Computed values

Calculations on orthorhombic Na2SeO4 in Cmcm (-1.5% uniaxial strain along [010]) with LDA yield an electron effective mass of 0.52 m_e. Calculations on tetragonal ordered Zr0.8Ti0.2In in P4/mmm with PBEsol yield a density of states within about 0.2 eV of the Fermi level of 0.705 states/eV per atom.